First-principles data

DFT-r2SCAN predicts that an O atom (bonded to 2 In, 1 Ga and 1 Zn; 3.49 Å from the defect) at an O vacancy holding one H (charge +1; as H on metal; the missing O was bonded to 3 In and 1 Ga; nearest metals Ga at 1.9 Å, In at 2.2 Å, In at 2.4 Å, In at 2.6 Å and Zn at 3.3 Å) in low-density a-InGaZnO₄ (ρ = 5.53 g/cm³) (remark: not checked against measurements; a learned potential made the glass; includes a lasting rearrangement of the glass; without the cell's charged background, about 0.2 eV higher per unit of positive charge; with the core hole its sign may differ) has an initial-state O 1s core-level shift (CLS) from the mean O binding energy in the defect-free film of 0.21 eV and a defect-induced initial-state shift in the O 1s binding energy of the same atom of -0.12 eV.